Simulation summary

formula & space group & system & method & result \\
\hline
Sc6WO12 & R-3 & at 3 GPa & M11 & calculated bandgap energy 10.18 eV \\
Ba$_2$Ti$_2$O$_5$ & Pmmm & - & mBEEF & net magnetic moment μ 0.07 μB per atom \\